Calculated properties

formula & symmetry & case & theory & remark & result \\
\hline
SnGeSi4 & #156 & under 2 GPa pressure & DFT (r2SCAN) & without LO-TO splitting & top optical phonon 492 cm-1 \\
CsBaBr3 & #167 & with the lattice vectors of CsPbBr3 & PET-OMAD-S (machine-learned potential) & - & highest zone-centre vibration of the computed cell 179.9 cm⁻¹ \\
MgHfIrGa & #216 & - & DFT (r2SCAN) & - & density of states within about 0.2 eV of the Fermi level 0.392 states/eV per atom; mean Fermi velocity 4.716 10⁵ m/s \\
Rb2MnSnS4 & #121 & - & DFT (r2SCAN) & - & calculated band gap 2.1 eV \\
PtCoSi & P4/nmm & - & DFT (r2SCAN) & - & phonon-limited resistivity at 300 K 24 μΩ cm \\
W2MoS6 & #8 & under biaxial strain of +2.4% in the (001) plane & r2SCAN+D3(BJ) & - & lowest optical phonon at the zone centre (negative if imaginary) 112.3 cm⁻¹ \\
YPd2In & #194 & under 9 GPa pressure & DFT (r2SCAN) & - & lattice constant a 4.486 Å; lattice constant c 8.638 Å; density 9.190 g/cm³; mean distance to the nearest neighbour 2.747 Å; mean distance from the In site to its 6 nearest neighbours 2.695 Å \\
Zr2VGa3 & #166 & - & PET-OMat-S (machine-learned potential) & - & bulk modulus 110 GPa \\
ordered Cd0.5Mg0.5S0.5Se0.5 & #160 & under biaxial strain of -0.75% in the (0001) plane & DFT (r2SCAN) & - & volume 25 Å³/atom \\
ordered LaZn1.5Cd0.5 & #187 & - & DFT (PBEsol) & - & transverse speed of sound in a polycrystal 1.893 km/s; elastic Debye temperature 222.7 K \\
Ga2AlP2As & Imm2 & +3% biaxial strain in the (010) plane, other dimensions held & DFT (PBEsol) & - & lowest optical phonon at the zone centre (negative if imaginary) 97.36 cm⁻¹ \\
Mg2FeH6 & Fm-3m & - & DFT (PBEsol) & doubtful & hole mass (harmonic mean over directions) 6.910 m_e \\